Simulation summary

Formula & Space group & Method & Ratio of absorption cross-section to particle volume for a small sphere suspended in water at wavelengths of 400 to 700 nm [μm²/μm³] & Ratio of absorption cross-section to particle volume for a small sphere suspended in water at wavelengths of 700 to 1350 nm [μm²/μm³] \\
\hline
monoclinic intermetallic ScCu₂Au₈ & C2/m & r2SCAN & 18 & 4.0 \\
La2Au4SnSb & P-3m1 & r2SCAN & 17 & 6.2 \\